Formula  Space group  System  Method  Remark  Result
BiO5P  No. 19  temperature: 300, mass of: Bi, mass: 121.8  Boltzmann equation in r²SCAN, with Bi's mass set to 121.8  -  average lattice thermal conductivity at 300 K (BTE, r2SCAN) with the atomic mass of one element changed 3.87 W/m·K; maximum directional κL at 300 K from the r2SCAN phonon Boltzmann transport equation with one element's mass modified 5.01 W/m·K; lattice thermal conductivity along the least conductive direction at 300 K (BTE, r2SCAN, one element's atomic mass modified) 2.92 W/m·K; r2SCAN-BTE phonon thermal conductivity anisotropy factor (highest/lowest direction) at 300 K after changing the atomic mass of one element 1.72; mean phonon thermal conductivity of the isotopically pure crystal at 300 K from the Boltzmann transport equation in r2SCAN, with the mass of one element altered 3.89 W/m·K; mean phonon Γ/ω at 300 K (r2SCAN BTE, atomic mass of one species altered) 1.70 %
wolframite InO4Ta  No. 13  temperature: 300, mass of: In, mass: 45.0  Boltzmann equation in r²SCAN, with In's mass set to 45  -  average lattice thermal conductivity at 300 K (BTE, r2SCAN) with the atomic mass of one element changed 12.35 W/m·K; maximum directional κL at 300 K from the r2SCAN phonon Boltzmann transport equation with one element's mass modified 15.82 W/m·K; lattice thermal conductivity along the least conductive direction at 300 K (BTE, r2SCAN, one element's atomic mass modified) 9.10 W/m·K; r2SCAN-BTE phonon thermal conductivity anisotropy factor (highest/lowest direction) at 300 K after changing the atomic mass of one element 1.74; mean phonon thermal conductivity of the isotopically pure crystal at 300 K from the Boltzmann transport equation in r2SCAN, with the mass of one element altered 12.36 W/m·K; mean phonon Γ/ω at 300 K (r2SCAN BTE, atomic mass of one species altered) 1.35 %
stannite-type CuGaSe4Zn2  -  temperature: 300, mass of: Se, mass: 32.1  Boltzmann equation in r²SCAN, with Se's mass set to 32.1  -  average lattice thermal conductivity at 300 K (BTE, r2SCAN) with the atomic mass of one element changed 14.40 W/m·K; maximum directional κL at 300 K from the r2SCAN phonon Boltzmann transport equation with one element's mass modified 15.02 W/m·K; lattice thermal conductivity along the least conductive direction at 300 K (BTE, r2SCAN, one element's atomic mass modified) 14.09 W/m·K; r2SCAN-BTE phonon thermal conductivity anisotropy factor (highest/lowest direction) at 300 K after changing the atomic mass of one element 1.07; mean phonon thermal conductivity of the isotopically pure crystal at 300 K from the Boltzmann transport equation in r2SCAN, with the mass of one element altered 14.73 W/m·K; mean phonon Γ/ω at 300 K (r2SCAN BTE, atomic mass of one species altered) 1.69 %
orthorhombic GeS  No. 62  temperature: 300, mass of: S, mass: 72.6  Boltzmann equation in r²SCAN+rVV10, with S's mass set to 72.6  -  average lattice thermal conductivity at 300 K (BTE, r2SCAN) with the atomic mass of one element changed 5.46 W/m·K; maximum directional κL at 300 K from the r2SCAN phonon Boltzmann transport equation with one element's mass modified 10.61 W/m·K; lattice thermal conductivity along the least conductive direction at 300 K (BTE, r2SCAN, one element's atomic mass modified) 1.63 W/m·K; r2SCAN-BTE phonon thermal conductivity anisotropy factor (highest/lowest direction) at 300 K after changing the atomic mass of one element 6.52; mean phonon thermal conductivity of the isotopically pure crystal at 300 K from the Boltzmann transport equation in r2SCAN, with the mass of one element altered 5.65 W/m·K; mean phonon Γ/ω at 300 K (r2SCAN BTE, atomic mass of one species altered) 1.07 %
CdP2Sn chalcopyrite  -  temperature: 300, mass of: P, mass: 74.9  Boltzmann equation in r²SCAN+rVV10, with P's mass set to 74.9  -  average lattice thermal conductivity at 300 K (BTE, r2SCAN) with the atomic mass of one element changed 12.26 W/m·K; maximum directional κL at 300 K from the r2SCAN phonon Boltzmann transport equation with one element's mass modified 12.45 W/m·K; lattice thermal conductivity along the least conductive direction at 300 K (BTE, r2SCAN, one element's atomic mass modified) 12.16 W/m·K; r2SCAN-BTE phonon thermal conductivity anisotropy factor (highest/lowest direction) at 300 K after changing the atomic mass of one element 1.02; mean phonon thermal conductivity of the isotopically pure crystal at 300 K from the Boltzmann transport equation in r2SCAN, with the mass of one element altered 12.44 W/m·K; mean phonon Γ/ω at 300 K (r2SCAN BTE, atomic mass of one species altered) 1.23 %
Al2P4SnZn  No. 121  temperature: 300, grain: 20, mass of: Al, mass: 114.8  Boltzmann equation in r²SCAN, with Al's mass set to 114.8  -  average lattice thermal conductivity at 300 K (BTE, r2SCAN) with the atomic mass of one element changed 54.76 W/m·K; maximum directional κL at 300 K from the r2SCAN phonon Boltzmann transport equation with one element's mass modified 56.02 W/m·K; lattice thermal conductivity along the least conductive direction at 300 K (BTE, r2SCAN, one element's atomic mass modified) 52.25 W/m·K; r2SCAN-BTE phonon thermal conductivity anisotropy factor (highest/lowest direction) at 300 K after changing the atomic mass of one element 1.07; mean phonon thermal conductivity of the isotopically pure crystal at 300 K from the Boltzmann transport equation in r2SCAN, with the mass of one element altered 60.34 W/m·K; mean phonon Γ/ω at 300 K (r2SCAN BTE, atomic mass of one species altered) 0.24 %
skutterudite Ir2S3Sn3  -  temperature: 300, mass of: S, mass: 79.0  Boltzmann equation in r²SCAN, with S's mass set to 79  -  average lattice thermal conductivity at 300 K (BTE, r2SCAN) with the atomic mass of one element changed 6.94 W/m·K; maximum directional κL at 300 K from the r2SCAN phonon Boltzmann transport equation with one element's mass modified 7.51 W/m·K; lattice thermal conductivity along the least conductive direction at 300 K (BTE, r2SCAN, one element's atomic mass modified) 6.66 W/m·K; r2SCAN-BTE phonon thermal conductivity anisotropy factor (highest/lowest direction) at 300 K after changing the atomic mass of one element 1.13; mean phonon thermal conductivity of the isotopically pure crystal at 300 K from the Boltzmann transport equation in r2SCAN, with the mass of one element altered 7.02 W/m·K; mean phonon Γ/ω at 300 K (r2SCAN BTE, atomic mass of one species altered) 0.50 %
Bi2S5Sr2  No. 164  temperature: 300, mass of: S, mass: 79.0  Boltzmann equation in r²SCAN+rVV10, with S's mass set to 79  -  average lattice thermal conductivity at 300 K (BTE, r2SCAN) with the atomic mass of one element changed 1.97 W/m·K; maximum directional κL at 300 K from the r2SCAN phonon Boltzmann transport equation with one element's mass modified 2.58 W/m·K; lattice thermal conductivity along the least conductive direction at 300 K (BTE, r2SCAN, one element's atomic mass modified) 0.74 W/m·K; r2SCAN-BTE phonon thermal conductivity anisotropy factor (highest/lowest direction) at 300 K after changing the atomic mass of one element 3.49; mean phonon thermal conductivity of the isotopically pure crystal at 300 K from the Boltzmann transport equation in r2SCAN, with the mass of one element altered 1.97 W/m·K; mean phonon Γ/ω at 300 K (r2SCAN BTE, atomic mass of one species altered) 2.71 %
AlBiO3  No. 54  temperature: 300, mass of: Al, mass: 69.7  Boltzmann equation in r²SCAN, with Al's mass set to 69.7  -  average lattice thermal conductivity at 300 K (BTE, r2SCAN) with the atomic mass of one element changed 4.12 W/m·K; maximum directional κL at 300 K from the r2SCAN phonon Boltzmann transport equation with one element's mass modified 5.46 W/m·K; lattice thermal conductivity along the least conductive direction at 300 K (BTE, r2SCAN, one element's atomic mass modified) 2.61 W/m·K; r2SCAN-BTE phonon thermal conductivity anisotropy factor (highest/lowest direction) at 300 K after changing the atomic mass of one element 2.09; mean phonon thermal conductivity of the isotopically pure crystal at 300 K from the Boltzmann transport equation in r2SCAN, with the mass of one element altered 4.13 W/m·K; mean phonon Γ/ω at 300 K (r2SCAN BTE, atomic mass of one species altered) 2.03 %
BeHgSe2  No. 122  temperature: 300, mass of: Hg, mass: 112.4  Boltzmann equation in r²SCAN, with Hg's mass set to 112.4  -  average lattice thermal conductivity at 300 K (BTE, r2SCAN) with the atomic mass of one element changed 2.14 W/m·K; maximum directional κL at 300 K from the r2SCAN phonon Boltzmann transport equation with one element's mass modified 2.24 W/m·K; lattice thermal conductivity along the least conductive direction at 300 K (BTE, r2SCAN, one element's atomic mass modified) 1.95 W/m·K; r2SCAN-BTE phonon thermal conductivity anisotropy factor (highest/lowest direction) at 300 K after changing the atomic mass of one element 1.15; mean phonon thermal conductivity of the isotopically pure crystal at 300 K from the Boltzmann transport equation in r2SCAN, with the mass of one element altered 2.16 W/m·K; mean phonon Γ/ω at 300 K (r2SCAN BTE, atomic mass of one species altered) 3.00 %
ordered CaSe0.25S0.75  No. 221  temperature: 300, grain: 20, mass of: Ca, mass: 24.3  Boltzmann equation in r²SCAN, with Ca's mass set to 24.3  -  average lattice thermal conductivity at 300 K (BTE, r2SCAN) with the atomic mass of one element changed 16.19 W/m·K; maximum directional κL at 300 K from the r2SCAN phonon Boltzmann transport equation with one element's mass modified 16.19 W/m·K; lattice thermal conductivity along the least conductive direction at 300 K (BTE, r2SCAN, one element's atomic mass modified) 16.19 W/m·K; r2SCAN-BTE phonon thermal conductivity anisotropy factor (highest/lowest direction) at 300 K after changing the atomic mass of one element 1.00; mean phonon thermal conductivity of the isotopically pure crystal at 300 K from the Boltzmann transport equation in r2SCAN, with the mass of one element altered 16.85 W/m·K; mean phonon Γ/ω at 300 K (r2SCAN BTE, atomic mass of one species altered) 0.89 %
Fe2S4Sn  No. 62  temperature: 300, grain: 50, mass of: Sn, mass: 28.1  Boltzmann equation in r²SCAN, with Sn's mass set to 28.1  without scattering by spins  average lattice thermal conductivity at 300 K (BTE, r2SCAN) with the atomic mass of one element changed 0.97 W/m·K; maximum directional κL at 300 K from the r2SCAN phonon Boltzmann transport equation with one element's mass modified 1.16 W/m·K; lattice thermal conductivity along the least conductive direction at 300 K (BTE, r2SCAN, one element's atomic mass modified) 0.78 W/m·K; r2SCAN-BTE phonon thermal conductivity anisotropy factor (highest/lowest direction) at 300 K after changing the atomic mass of one element 1.47; mean phonon thermal conductivity of the isotopically pure crystal at 300 K from the Boltzmann transport equation in r2SCAN, with the mass of one element altered 0.98 W/m·K; a-axis lattice thermal conductivity κ_lat at 300 K with mass substitution on one element (r2SCAN, phonon BTE) 0.78 W/m·K
Cd2SnSiP4  I-4  temperature: 300, mass of: Si, mass: 72.6  Boltzmann equation in r²SCAN+rVV10, with Si's mass set to 72.6  -  average lattice thermal conductivity at 300 K (BTE, r2SCAN) with the atomic mass of one element changed 13.48 W/m·K; maximum directional κL at 300 K from the r2SCAN phonon Boltzmann transport equation with one element's mass modified 14.06 W/m·K; lattice thermal conductivity along the least conductive direction at 300 K (BTE, r2SCAN, one element's atomic mass modified) 12.32 W/m·K; r2SCAN-BTE phonon thermal conductivity anisotropy factor (highest/lowest direction) at 300 K after changing the atomic mass of one element 1.14; mean phonon thermal conductivity of the isotopically pure crystal at 300 K from the Boltzmann transport equation in r2SCAN, with the mass of one element altered 14.02 W/m·K; mean phonon Γ/ω at 300 K (r2SCAN BTE, atomic mass of one species altered) 0.60 %
fluorite-type F2Yb  -  temperature: 300, mass of: Yb, mass: 152.0  Boltzmann equation in r²SCAN, with Yb's mass set to 152  without scattering by electrons  average lattice thermal conductivity at 300 K (BTE, r2SCAN) with the atomic mass of one element changed 4.56 W/m·K; maximum directional κL at 300 K from the r2SCAN phonon Boltzmann transport equation with one element's mass modified 4.56 W/m·K; lattice thermal conductivity along the least conductive direction at 300 K (BTE, r2SCAN, one element's atomic mass modified) 4.56 W/m·K; r2SCAN-BTE phonon thermal conductivity anisotropy factor (highest/lowest direction) at 300 K after changing the atomic mass of one element 1.00; mean phonon thermal conductivity of the isotopically pure crystal at 300 K from the Boltzmann transport equation in r2SCAN, with the mass of one element altered 4.57 W/m·K; a-axis lattice thermal conductivity κ_lat at 300 K with mass substitution on one element (r2SCAN, phonon BTE) 4.56 W/m·K
HgTe3Zn2  No. 44  temperature: 300, mass of: Hg, mass: 65.4  Boltzmann equation in r²SCAN+rVV10, with Hg's mass set to 65.4  -  average lattice thermal conductivity at 300 K (BTE, r2SCAN) with the atomic mass of one element changed 3.89 W/m·K; maximum directional κL at 300 K from the r2SCAN phonon Boltzmann transport equation with one element's mass modified 4.12 W/m·K; lattice thermal conductivity along the least conductive direction at 300 K (BTE, r2SCAN, one element's atomic mass modified) 3.76 W/m·K; r2SCAN-BTE phonon thermal conductivity anisotropy factor (highest/lowest direction) at 300 K after changing the atomic mass of one element 1.10; mean phonon thermal conductivity of the isotopically pure crystal at 300 K from the Boltzmann transport equation in r2SCAN, with the mass of one element altered 3.94 W/m·K; mean phonon Γ/ω at 300 K (r2SCAN BTE, atomic mass of one species altered) 2.05 %
Hf2O7Zn3  No. 36  temperature: 300, mass of: Hf, mass: 47.9  Boltzmann equation in r²SCAN, with Hf's mass set to 47.9  -  average lattice thermal conductivity at 300 K (BTE, r2SCAN) with the atomic mass of one element changed 3.71 W/m·K; maximum directional κL at 300 K from the r2SCAN phonon Boltzmann transport equation with one element's mass modified 3.80 W/m·K; lattice thermal conductivity along the least conductive direction at 300 K (BTE, r2SCAN, one element's atomic mass modified) 3.64 W/m·K; r2SCAN-BTE phonon thermal conductivity anisotropy factor (highest/lowest direction) at 300 K after changing the atomic mass of one element 1.04; mean phonon thermal conductivity of the isotopically pure crystal at 300 K from the Boltzmann transport equation in r2SCAN, with the mass of one element altered 3.74 W/m·K; mean phonon Γ/ω at 300 K (r2SCAN BTE, atomic mass of one species altered) 3.15 %